Computed values

1. NiSi2 (space group Fm-3m), randomly placed interstitial N atoms, 2.9 per 100 lattice sites: PBEsol typical N–N nearest-neighbor distance 4.75 Å, typical distance d(N–Ni) to the closest Ni atom 1.86 Å, typical distance d(N–Si) to the closest Si atom 1.70 Å, typical Ni–Ni nearest-neighbor distance 3.72 Å, typical distance d(Ni–Si) to the closest Si atom 2.30 Å, typical Si–Si nearest-neighbor distance 2.62 Å
2. amorphous solid Rh65N35, melt-and-quench method: PBEsol (remark: some light atoms bonded to each other; partly a metal with trapped N2 molecules; not fully relaxed; a learned potential made the glass) typical N–N nearest-neighbor distance 2.78 Å, typical interatomic distance from nitrogen to the closest rhodium 1.92 Å, typical Rh–Rh nearest-neighbor distance 2.63 Å